{"compound": "production of SiH3⁻ plus Te(SiH3) by dissociative attachment of a free electron to vapor-phase Te(SiH3)2", "method": "CCSD(T)//ωB97X-D3(BJ)", "remark": "not checked against measurements", "0 K thermochemical limit for the reaction [eV]": 1.27}
{"compound": "AlH3⁻ formation through loss of neutral CO in DEA to gaseous AlH3(CO)", "method": "CCSD(T)//ωB97X-D3(BJ)", "remark": "not checked against measurements", "0 K thermochemical limit for the reaction [eV]": 0.03}
{"compound": "gas-phase dissociative electron attachment e⁻ + Ga(OiPr)2 → Ga(OiPr) + OiPr⁻", "method": "B2GP-PLYP-D3(BJ)//ωB97X-D3(BJ)", "remark": "not checked against measurements", "0 K thermochemical limit for the reaction [eV]": -0.10}
{"compound": "gas-phase ion-pair formation e⁻ + GeMe(vinyl) → Ge(vinyl)⁺ + CH3⁻ + e⁻", "method": "B2GP-PLYP-D3(BJ)//ωB97X-D3(BJ)", "remark": "not checked against measurements", "0 K thermochemical limit for the reaction [eV]": 9.58}
{"compound": "dissociative attachment process e + SnClI → I⁻ + SnCl in the gas phase", "method": "ωB97M-V//ωB97X-D3(BJ)", "remark": "not checked against measurements", "0 K thermochemical limit for the reaction [eV]": -0.34}
{"compound": "gas-phase electron-impact dissociative ionization e + AlHCl → AlH⁺ + Cl + 2e", "method": "PBE0-D3(BJ)//ωB97X-D3(BJ)", "remark": "not checked against measurements", "0 K thermochemical limit for the reaction [eV]": 11.89}
{"compound": "gas-phase ion-pair formation e⁻ + 1-C6H12 → CH3CH2CH2CHCHCH2⁺ + H⁻ + e⁻", "system": "parent molecule: 1-hexene", "method": "CCSD(T)//ωB97X-D3(BJ)", "remark": "not checked against measurements", "0 K thermochemical limit for the reaction [eV]": 10.20}
{"compound": "electron-attachment-induced fragmentation of vapor-phase TeS2 into TeS⁻ and neutral S", "method": "CCSD(T)//ωB97X-D3(BJ)", "remark": "not checked against measurements; spin-contaminated", "0 K thermochemical limit for the reaction [eV]": 0.51}